{"compound": "LaNiSi2", "space_group": "Cmcm", "method": "PBEsol", "net magnetization [μB/atom]": 0.00}
{"compound": "hexagonal AlPdLu", "space_group": "P-62m", "method": "r2SCAN", "net magnetization [μB/atom]": 0.00}
{"compound": "Fe3Ni8", "space_group": "C2/m", "method": "r2SCAN", "net magnetization [μB/atom]": 1.32}
{"compound": "BaCu8P4", "space_group": "I4/m", "method": "r2SCAN", "net magnetization [μB/atom]": 0.00}